Calculated properties

Ba3SrAu2O4Cl2 [Cm] by r²SCAN → calculated smallest direct gap 2.648 eV
hexagonal Al5 C3 N1 [No. 186], +2% (0001) biaxial strain, out-of-plane dimension fixed by LDA → calculated smallest direct gap 1.535 eV
B3 beryllium telluride, (111)-plane biaxial strain: +1.5% by HSE06 → calculated smallest direct gap 4.257 eV; vs lab value: unstrained BeTe (F-43m): smallest direct gap = 4.2 eV
tetragonal Br5 Ga1 K4 [No. 79], +3% (001) biaxial strain, out-of-plane dimension fixed by LDA → calculated smallest direct gap 3.170 eV